BiAlO3 in P4mm, No. 99, Ti replacing Al, 1 in 8
functional: r2SCAN+D3(BJ)-ATM
remark: doubtful: the moment doesn't fit the electron count, so bands are partly filled on this k-mesh
M_tot per cell: 0.704 μ_B
maximum local spin moment: 0.470 μ_B

Pb3Nb2O8 in R-3m
functional: TM
electron effective mass m*: 1.24 m_0